hexagonal Ni3Mn2Si (No. 194), (11-23) surface by r²SCAN → specific surface energy 2.25 J/m2
Li2Ni2Ga3 (Cmmm), (001) surface, no spin by r²SCAN → specific surface energy 0.56 J/m2
cubic Ge3Te2O12 (No. 198), (100) surface by r²SCAN → specific surface energy 0.92 J/m2
monoclinic Sn4Cd2Ag8GdNaSe8S8 (No. 5), (001) surface by r2SCAN+rVV10 → specific surface energy 0.44 J/m2
triclinic NbTlO3 (No. 1), (001) surface by r²SCAN → specific surface energy 0.66 J/m2
Li2O (Pnma), (100) surface by r²SCAN → specific surface energy 0.81 J/m2
Gd8AgGa7O24 (P-1), (10-1) surface by r²SCAN → specific surface energy 1.21 J/m2
tetragonal In2Ca3N3 (No. 139), (114) surface by r²SCAN → specific surface energy 0.75 J/m2